First-principles data

At the transition-state theory on r2SCAN+rVV10 level, the reaction O-SiH2(SiH3)* + O3 → O-SiH(SiH3)(OOOH)* (oxidant's insertion; following O-H* + Si3H8 → O-SiH2(SiH3)* + SiH4; the grafted Si is bonded to one O of the surface) on α-cristobalite SiO2(101) with 4.9 single silanols per nm² (1.63 nm² cell) (remark: not checked against measurements; one determinant describes ozone poorly) shows a log10 of the reaction rate per free site in s⁻¹ from the gas at 1 Torr and 100 °C of 4.2, a log10 of the reaction rate per free site in s⁻¹ from the gas at 1 Torr and 200 °C of 3.7, a log10 of the reaction rate per free site in s⁻¹ from the gas at 1 Torr and 300 °C of 3.4, a log10 of the reaction rate per free site in s⁻¹ from the gas at 1 Torr and 400 °C of 3.3, a log10 of the rate coefficient in s⁻¹ for crossing the barrier out of the adsorbed state at 100 °C of 10.0 and a log10 of the rate coefficient in s⁻¹ for crossing the barrier out of the adsorbed state at 200 °C of 10.5. At the transition-state theory on HSE06-D3(BJ)//r2SCAN+rVV10 level, the ligand transfer F* + HCl → Cl* + HF, which hands Cl to a top Sn atom (originally bonded to 5 O and 1 F) on fluorinated rutile SnO2 (110) facet with 9.3 × 10¹⁴ F atoms/cm² (1.29 nm² surface cell) (remark: r2SCAN+rVV10 missed its lab check on barriers; sensitive to the slab's thickness) shows a log10 of the reaction rate per free site (s⁻¹) from the gas at 1 Torr and 150 °C of -5.3, a log10 of the reaction rate per free site (s⁻¹) from the gas at 1 Torr and 250 °C of -3.9, a log10 of the reaction rate per free site (s⁻¹) from the gas at 1 Torr and 350 °C of -2.8, a log10 of the unimolecular rate constant in s⁻¹ at 150 °C, adsorbed state to transition state of 0.3, a log10 of the unimolecular rate constant in s⁻¹ at 250 °C, adsorbed state to transition state of 2.3 and a log10 of the unimolecular rate constant in s⁻¹ at 350 °C, adsorbed state to transition state of 3.8. According to transition-state theory on RPBE//r2SCAN+rVV10, the etch step Cl2(g) → Cl (on a further Si) + Cl (on the site's own Si and its neighbour Si), with the surface's Si-Si and Si-Si parted (the first reaction of Cl2 near the Si-Si back bond of (*Si)(*SiH)2SiCl) on Si(110), with one H on each top Si atom (1.25 nm² cell) (remark: r2SCAN+rVV10 missed its lab check on barriers; a lower path may exist; another bond may react more easily) has a log10 of the reaction rate per free site in s⁻¹ from the gas phase at 1 Torr and 25 °C of -13.6, a log10 of the reaction rate per free site in s⁻¹ from the gas phase at 1 Torr and 250 °C of -6.6 and a log10 of the reaction rate per free site in s⁻¹ from the gas phase at 1 Torr and 600 °C of -2.7. According to transition-state theory on rev-vdW-DF2//r2SCAN+rVV10, the reaction PH3(g) + CH3* → PH2* + CH4(g) (exchange with a surface group; the molecule's H atom bonds to the surface group's C atom, and the rest of the molecule stays on the surface) at a surface In atom at the trench's edge on InAs (001) (beta2(2x4) reconstruction, otherwise clean) (neighbouring As capped by H, 2.96 nm² simulation cell) (remark: not checked against measurements) has a log10 of the reaction rate per free site in s⁻¹ from the gas at 1 Torr and 400 °C of -2.6, a log10 of the reaction rate per free site in s⁻¹ from the gas at 1 Torr and 550 °C of -1.7, a log10 of the reaction rate per free site in s⁻¹ from the gas at 1 Torr and 700 °C of -1.1, a log10 of the rate coefficient in s⁻¹ for crossing the barrier out of the adsorbed state at 400 °C of 4.3, a log10 of the rate coefficient in s⁻¹ for crossing the barrier out of the adsorbed state at 550 °C of 5.8 and a log10 of the rate coefficient in s⁻¹ for crossing the barrier out of the adsorbed state at 700 °C of 6.7.